Calculated properties

Ba3Au2Ga2 [Immm] / DFT-r2SCAN / energy of formation: -0.64 eV per atom
CaAgSn3 [Cmmm] / DFT-r2SCAN / energy of formation: -0.24 eV per atom
La4FeRu3As4O4 [P-42m] / DFT-r2SCAN / energy of formation: -2.04 eV per atom
Y6PtAs2Se3 [C2/m] / DFT-r2SCAN / energy of formation: -1.86 eV per atom
Pd2Cu2P [Ccc2] / DFT-r2SCAN / energy of formation: -0.30 eV per atom
Nd2InGe2 [P4/mbm] / DFT-r2SCAN / energy of formation: -0.84 eV per atom
Na3Cd2PaS6 [C2/m] / DFT-r2SCAN / energy of formation: -1.39 eV per atom
NH4HgCl2 [Cm] / r²SCAN+rVV10 / energy of formation: -0.58 eV per atom
RbBaCrCl6 [P-31c] / r²SCAN+U+rVV10 / energy of formation: -2.06 eV per atom
Ti2MoSn [P4/mmm] / DFT-r2SCAN / energy of formation: -0.34 eV per atom
CaMn2P2 [I4/mmm] / DFT-r2SCAN / energy of formation: -0.92 eV per atom
Sr3Pt4Ge2 [C2/m] / DFT-r2SCAN / energy of formation: -0.90 eV per atom